Formula & Symmetry & Case & Theory & Average DOS within approximately ±0.4 eV of the Fermi level [states/eV per atom] \\
\hline
BaPtPdIn2 & P4/nmm & - & r2SCAN & 0.522 \\
Pd5InSe & P4/mmm & Te-for-Se substitution (Te_Se), substituted fraction x = 1/4 & LDA & 0.433 \\
Ba2La4Sb3O2 & I4/mmm & - & PBEsol & 0.455 \\
CaCu3Ir4O12 & Im-3 & Ga substituting for Cu, 1 in 6 & TM & 0.556 \\